* FeAs4 (C2/m): r²SCAN vibrational Helmholtz energy A_vib at 50 K 38 meV per atom, vibrational Helmholtz energy A_vib at 100 K 36 meV per atom, vibrational Helmholtz energy A_vib at 200 K 22 meV per atom, vibrational Helmholtz energy A_vib at 298 K -2 meV per atom, vibrational Helmholtz energy A_vib at 600 K -118 meV per atom, vibrational Helmholtz energy A_vib at 1000 K -330 meV per atom
* LiMgAsO4 (Pnma): r²SCAN vibrational Helmholtz energy A_vib at 50 K 76 meV per atom, vibrational Helmholtz energy A_vib at 100 K 75 meV per atom, vibrational Helmholtz energy A_vib at 200 K 68 meV per atom, vibrational Helmholtz energy A_vib at 298 K 54 meV per atom, vibrational Helmholtz energy A_vib at 600 K -23 meV per atom, vibrational Helmholtz energy A_vib at 1000 K -179 meV per atom
* YGa2 (P6/mmm): r²SCAN vibrational Helmholtz energy A_vib at 50 K 27 meV per atom, vibrational Helmholtz energy A_vib at 100 K 22 meV per atom, vibrational Helmholtz energy A_vib at 200 K 0.0 meV per atom, vibrational Helmholtz energy A_vib at 298 K -33 meV per atom, vibrational Helmholtz energy A_vib at 600 K -177 meV per atom, vibrational Helmholtz energy A_vib at 1000 K -428 meV per atom
* BiScO3 (R-3): r²SCAN vibrational Helmholtz energy A_vib at 50 K 53 meV per atom, vibrational Helmholtz energy A_vib at 100 K 51 meV per atom, vibrational Helmholtz energy A_vib at 200 K 39 meV per atom, vibrational Helmholtz energy A_vib at 298 K 18 meV per atom, vibrational Helmholtz energy A_vib at 600 K -83 meV per atom, vibrational Helmholtz energy A_vib at 1000 K -275 meV per atom
* In2Se3 (indium(III) selenide) (I41md): r2SCAN+rVV10 vibrational Helmholtz energy A_vib at 50 K 23 meV per atom, vibrational Helmholtz energy A_vib at 100 K 15 meV per atom, vibrational Helmholtz energy A_vib at 200 K -13 meV per atom, vibrational Helmholtz energy A_vib at 298 K -52 meV per atom, vibrational Helmholtz energy A_vib at 600 K -215 meV per atom, vibrational Helmholtz energy A_vib at 1000 K -492 meV per atom
* Ba2Cu2ThSe5 (C2/m): r2SCAN+rVV10 vibrational Helmholtz energy A_vib at 50 K 21 meV per atom, vibrational Helmholtz energy A_vib at 100 K 15 meV per atom, vibrational Helmholtz energy A_vib at 200 K -11 meV per atom, vibrational Helmholtz energy A_vib at 298 K -49 meV per atom, vibrational Helmholtz energy A_vib at 600 K -209 meV per atom, vibrational Helmholtz energy A_vib at 1000 K -482 meV per atom
* CoAl3 (Pnma): r²SCAN vibrational Helmholtz energy A_vib at 50 K 48 meV per atom, vibrational Helmholtz energy A_vib at 100 K 47 meV per atom, vibrational Helmholtz energy A_vib at 200 K 37 meV per atom, vibrational Helmholtz energy A_vib at 298 K 17 meV per atom, vibrational Helmholtz energy A_vib at 600 K -82 meV per atom, vibrational Helmholtz energy A_vib at 1000 K -271 meV per atom
* cation-ordered rock-salt lithium orthoniobate: r²SCAN vibrational Helmholtz energy A_vib at 50 K 71 meV per atom, vibrational Helmholtz energy A_vib at 100 K 70 meV per atom, vibrational Helmholtz energy A_vib at 200 K 64 meV per atom, vibrational Helmholtz energy A_vib at 298 K 51 meV per atom, vibrational Helmholtz energy A_vib at 600 K -25 meV per atom, vibrational Helmholtz energy A_vib at 1000 K -181 meV per atom
* Gd2SiO5 (gadolinium oxyorthosilicate) (C2/c): r²SCAN vibrational Helmholtz energy A_vib at 50 K 72 meV per atom, vibrational Helmholtz energy A_vib at 100 K 70 meV per atom, vibrational Helmholtz energy A_vib at 200 K 60 meV per atom, vibrational Helmholtz energy A_vib at 298 K 43 meV per atom, vibrational Helmholtz energy A_vib at 600 K -45 meV per atom, vibrational Helmholtz energy A_vib at 1000 K -216 meV per atom
* YMn3(BO3)4 (R3): r2SCAN+U vibrational Helmholtz energy A_vib at 50 K 98 meV per atom, vibrational Helmholtz energy A_vib at 100 K 97 meV per atom, vibrational Helmholtz energy A_vib at 200 K 91 meV per atom, vibrational Helmholtz energy A_vib at 298 K 79 meV per atom, vibrational Helmholtz energy A_vib at 600 K 12 meV per atom, vibrational Helmholtz energy A_vib at 1000 K -128 meV per atom
* TlAgS (Pnma): r²SCAN vibrational Helmholtz energy A_vib at 50 K 16 meV per atom, vibrational Helmholtz energy A_vib at 100 K 5 meV per atom, vibrational Helmholtz energy A_vib at 200 K -32 meV per atom, vibrational Helmholtz energy A_vib at 298 K -80 meV per atom, vibrational Helmholtz energy A_vib at 600 K -271 meV per atom, vibrational Helmholtz energy A_vib at 1000 K -584 meV per atom
* AgSiF5 (C2/c): r²SCAN vibrational Helmholtz energy A_vib at 50 K 64 meV per atom, vibrational Helmholtz energy A_vib at 100 K 61 meV per atom, vibrational Helmholtz energy A_vib at 200 K 48 meV per atom, vibrational Helmholtz energy A_vib at 298 K 27 meV per atom, vibrational Helmholtz energy A_vib at 600 K -72 meV per atom, vibrational Helmholtz energy A_vib at 1000 K -259 meV per atom